Computed values

At the r2SCAN level, Gd3La13O24 [P1, #1] shows an effective density of states in the valence band at 300 K of 3.9e+20 cm⁻³, a VB1–VB2 splitting in the spin channel of the VBM of 0.00 eV and a magnitude of the VBM offset between spin channels of 0.04 eV. At the r2SCAN+U level, F15TiZr3 [C2/c, #15] shows an effective density of states in the valence band at 300 K of 1.4e+21 cm⁻³ and a VB1–VB2 splitting in the spin channel of the VBM of 0.00 eV. According to r2SCAN, Gd5Y3O12 [I212121] has an effective density of states in the valence band at 300 K of 4.9e+20 cm⁻³, a VB1–VB2 splitting in the spin channel of the VBM of 0.00 eV and a magnitude of the VBM offset between spin channels of 0.03 eV. At the r2SCAN+U+rVV10 level, NaLi2VBr6 [R3] shows an effective density of states in the valence band at 300 K of 3.9e+20 cm⁻³, a VB1–VB2 splitting in the spin channel of the VBM of 0.10 eV and a magnitude of the VBM offset between spin channels of 0.36 eV. At the r2SCAN+rVV10 level, Ba3GdLuS6 [R-3c] shows an effective density of states in the valence band at 300 K of 8.9e+19 cm⁻³, a VB1–VB2 splitting in the spin channel of the VBM of 0.00 eV and a magnitude of the VBM offset between spin channels of 0.05 eV. According to r2SCAN+U+rVV10, Cl6CrH2 [C2/c, #15] has an effective density of states in the valence band at 300 K of 1.5e+20 cm⁻³, a VB1–VB2 splitting in the spin channel of the VBM of 0.06 eV and a magnitude of the VBM offset between spin channels of 0.39 eV. At the r2SCAN+U+rVV10 level, C12H18Fe3N4O18 [P-1] shows an effective density of states in the valence band at 300 K of 9.2e+20 cm⁻³, a VB1–VB2 splitting in the spin channel of the VBM of 0.00 eV and a magnitude of the VBM offset between spin channels of 0.27 eV. According to r2SCAN+U+rVV10, Cl6CuMn [C2/m, #12] has an effective density of states in the valence band at 300 K of 2.3e+20 cm⁻³, a VB1–VB2 splitting in the spin channel of the VBM of 0.48 eV and a magnitude of the VBM offset between spin channels of 0.37 eV. At the r2SCAN level, Cu3O8P2 [P21/c, #14] shows an effective density of states in the valence band at 300 K of 1e+21 cm⁻³, a VB1–VB2 splitting in the spin channel of the VBM of 0.00 eV and a magnitude of the VBM offset between spin channels of 0.01 eV. According to r2SCAN, Sr3CaRhO6 [R-3c] has an effective density of states in the valence band at 300 K of 1.8e+20 cm⁻³, a VB1–VB2 splitting in the spin channel of the VBM of 0.03 eV and a magnitude of the VBM offset between spin channels of 0.17 eV. According to r2SCAN+rVV10, CrSb2Se6Tl3 [C2/m, #12] has an effective density of states in the valence band at 300 K of 4.2e+18 cm⁻³, a VB1–VB2 splitting in the spin channel of the VBM of 0.21 eV and a magnitude of the VBM offset between spin channels of 0.26 eV. At the r2SCAN+U level, O8TiV3 [P1, #1] shows an effective density of states in the valence band at 300 K of 2.1e+20 cm⁻³, a VB1–VB2 splitting in the spin channel of the VBM of 0.42 eV and a magnitude of the VBM offset between spin channels of 2.18 eV. At the r2SCAN+rVV10 level, Eu(SH)Br [P63mc] shows an effective density of states in the valence band at 300 K of 3.5e+21 cm⁻³ and a VB1–VB2 splitting in the spin channel of the VBM of 0.00 eV. At the r2SCAN+U level, Ni3O6Po [R3, #146] shows an effective density of states in the valence band at 300 K of 1.4e+20 cm⁻³, a VB1–VB2 splitting in the spin channel of the VBM of 0.04 eV and a magnitude of the VBM offset between spin channels of 0.16 eV. According to r2SCAN, BKS4U [P21/m, #11] has an effective density of states in the valence band at 300 K of 6e+20 cm⁻³, a VB1–VB2 splitting in the spin channel of the VBM of 0.00 eV and a magnitude of the VBM offset between spin channels of 0.51 eV. According to r2SCAN+U+rVV10, CrF6InSn [P3m1, #156] has an effective density of states in the valence band at 300 K of 5.1e+20 cm⁻³, a VB1–VB2 splitting in the spin channel of the VBM of 0.81 eV and a magnitude of the VBM offset between spin channels of 0.03 eV. At the r2SCAN level, Li2YPuS4 [P2/m] shows an effective density of states in the valence band at 300 K of 5.8e+19 cm⁻³, a VB1–VB2 splitting in the spin channel of the VBM of 0.05 eV and a magnitude of the VBM offset between spin channels of 1.54 eV. At the r2SCAN+rVV10 level, CmI2Cl [C2/m] shows an effective density of states in the valence band at 300 K of 5e+19 cm⁻³ and a VB1–VB2 splitting in the spin channel of the VBM of 0.29 eV. According to r2SCAN+U+rVV10, Br6Sn2V [P21/c, #14] has an effective density of states in the valence band at 300 K of 9.2e+20 cm⁻³, a VB1–VB2 splitting in the spin channel of the VBM of 0.00 eV and a magnitude of the VBM offset between spin channels of 0.98 eV. According to r2SCAN, KNpO4Sr [I4mm, #107] has an effective density of states in the valence band at 300 K of 1.1e+20 cm⁻³, a VB1–VB2 splitting in the spin channel of the VBM of 0.74 eV and a magnitude of the VBM offset between spin channels of 2.34 eV. At the r2SCAN+rVV10 level, Br6Cs2GdK [Fm-3m, #225] shows an effective density of states in the valence band at 300 K of 5.6e+20 cm⁻³, a VB1–VB2 splitting in the spin channel of the VBM of 0.00 eV and a magnitude of the VBM offset between spin channels of 0.00 eV. At the r2SCAN level, FeGeNa2S4 [I-4, #82] shows an effective density of states in the valence band at 300 K of 1.9e+20 cm⁻³, a VB1–VB2 splitting in the spin channel of the VBM of 1.98 eV and a magnitude of the VBM offset between spin channels of 0.73 eV. According to r2SCAN+rVV10, C10H18CuN4O14P4 [P-1] has an effective density of states in the valence band at 300 K of 3.5e+20 cm⁻³, a VB1–VB2 splitting in the spin channel of the VBM of 0.10 eV and a magnitude of the VBM offset between spin channels of 0.10 eV. According to r2SCAN+rVV10, BeCrCs2Se4 [Fddd, #70] has an effective density of states in the valence band at 300 K of 1.3e+20 cm⁻³, a VB1–VB2 splitting in the spin channel of the VBM of 0.02 eV and a magnitude of the VBM offset between spin channels of 0.59 eV.